Simulation summary

Within r2SCAN, an O atom (bonded to 1 In, 1 Ga and 2 Zn; 2.87 Å from the defect) at an O vacancy (charge 0; the missing O was bonded to 1 In, 2 Ga and 1 Zn; nearest metals Ga at 1.6 Å, In at 2.1 Å, Ga at 2.2 Å, Zn at 2.5 Å and Ga at 2.9 Å) in amorphous InGaZnO4 of low density (4.75 g/cm³) (remark: not checked against measurements; a learned potential made the glass; with the core hole its sign may differ) is found to have an initial-state O 1s binding-energy shift (relative to its element's mean in the defect-free film) of 0.53 eV and an initial-state O 1s binding-energy shift (relative to the same atom without the defect) of -0.18 eV.